We ran RPBE on Σ3 (111)[11̄0] symmetric tilt grain boundary of CsCl-structured RuAl with substitutional Cl on Ru sites (solute coverage 1.62 atoms/nm²) (remark: not checked against measurements) and found that its ΔE_seg, most stable site, referenced to the like site in bulk RuAl (negative for binding) is -0.88 eV.